r²SCAN predicts that Ni8Al7Sn2 in #164 has a density of 6.69 g/cm3, a decomposition energy ΔEd (compound minus competing phases) of 52 meV/atom, a cohesive energy of 4.57 eV atom⁻¹ and a density of states at the Fermi energy of 0.32 per eV per atom.
HSE06 predicts that Rh6In3BiS4 in #15 (spin polarisation off) has a calculated smallest direct gap of 0.27 eV and a density of 8.61 g/cm3.
r²SCAN gives Cu5Hg4Si in #65 a magnetic moment of 0.00 μ_B/atom.
r2SCAN+U predicts that WO3 in #92 has a magnetic moment of 0.00 μ_B/atom.